Computed values

| formula | symmetry | case | functional | result |
|---|---|---|---|---|
| cubic MgAu2Ga | Fm-3m | - | HSE06 | DOS near EF (about ±0.2 eV) 0.232 states/eV per atom; mean magnitude of the group velocity on the Fermi surface 13.68 10⁵ m/s; G_VRH 14.04 GPa; modulus of elasticity (Hill average) 40.15 GPa; c11 98.94 GPa; c12 93.49 GPa |
| trigonal Ti5Mo4 | P-3m1 | - | r2SCAN+SOC | DOS near EF (about ±0.2 eV) 1.087 states/eV per atom |
| orthorhombic CrPt | Pmma | same cell size and shape as VPt | LDA | DOS near EF (about ±0.2 eV) 1.031 states/eV per atom; mean magnitude of the group velocity on the Fermi surface 2.605 10⁵ m/s |
| NaCl-type mercury(II) selenide | - | - | OFR2 | DOS near EF (about ±0.2 eV) 0.525 states/eV per atom; mean magnitude of the group velocity on the Fermi surface 6.206 10⁵ m/s |
| Au4Ag2Cd3 | C2/m | -2.4% biaxial strain in the (010) plane, other dimensions held | PBEsol | DOS near EF (about ±0.2 eV) 0.304 states/eV per atom; E(ε) − E(0) 19.88 meV atom⁻¹; half-trace of the in-plane stress tensor (compression negative) -7.966 GPa |
| Mo5Al2C3 | R-3m | on the lattice of Cr5Al2C3 | r2SCAN | DOS near EF (about ±0.2 eV) 0.524 states/eV per atom |
| monoclinic Ag2Sb2SeS5 | Cm | at a pressure of 3 GPa | LDA | DOS near EF (about ±0.2 eV) 0.492 states/eV per atom |
| orthorhombic WAlO4 | Cmmm | ε_[010] = -0.75%, uniaxial | r2SCAN | DOS near EF (about ±0.2 eV) 0.158 states/eV per atom; E(ε) − E(0) 0.681 meV atom⁻¹; uniaxial stress σ (positive in tension) -2.987 GPa |
| tetragonal CdCuTiSe4 | I-4 | - | PBEsol | DOS near EF (about ±0.2 eV) 0.658 states/eV per atom |
| orthorhombic FeCoPd2 | Pmmm | - | PBEsol | DOS near EF (about ±0.2 eV) 1.014 states/eV per atom; mean magnitude of the group velocity on the Fermi surface 2.727 10⁵ m/s; spin polarization near the Fermi level -72.66 %; largest atomic spin magnetic moment 2.944 μ_B |
| cubic CaNbS3 | Pm-3m | same cell size and shape as SrNbS3 | rMS-RPBEl | DOS near EF (about ±0.2 eV) 0.288 states/eV per atom |
| tetragonal Ta3Cu2 | I4/mmm | - | LDA+SOC | DOS near EF (about ±0.2 eV) 0.629 states/eV per atom |